First-principles data

* C15H12ClFN2O5 (space group P-1, triclinic): r²SCAN+rVV10 shifted to the HSE06 gap onset of direct absorption at 1 per μm 3.09 eV, calculated onset above band gap 0.00 eV, onset of direct absorption at 10 per μm 3.11 eV, direct absorption at 589 nm 0.00 per μm, efficiency of an ideal solar cell 0.5 μm thick by direct absorption 2.6 %
* C16H20ClNO2 (space group P-1): r²SCAN+rVV10 shifted to the HSE06 gap onset of direct absorption at 1 per μm 4.58 eV, calculated onset above band gap 0.02 eV, onset of direct absorption at 10 per μm 4.58 eV, direct absorption at 589 nm 0.00 per μm, efficiency of an ideal solar cell 0.5 μm thick by direct absorption 0.0 %